r²SCAN+rVV10 run on a-Si3N4 surface bearing 4.3 NH2 groups and 4.3 NH groups per nm², reaction N-H* + Hf(NMe2)4 → N-Hf(NMe2)3* + HNMe2 (Hf(NMe2)4 = tetrakis(dimethylamido)hafnium) at a full inhibitor layer of trichloro(propyl)silane (bound by Si(nPr)Cl3 + H* → SiC3H7Cl2* + HCl; 2.6 per nm²), less one molecule per cell,, 1.16 nm² cell (remark: one patch of a glass that a learned potential made; the slab has a lower form) finished: reacting H-N distance at the transition state (shorter of two) = 1.10 Å, reacting H-N distance at the transition state (longer of two) = 1.57 Å, reacting Hf-N distance at the transition state (shorter of two) = 2.22 Å, reacting Hf-N distance at the transition state (longer of two) = 3.00 Å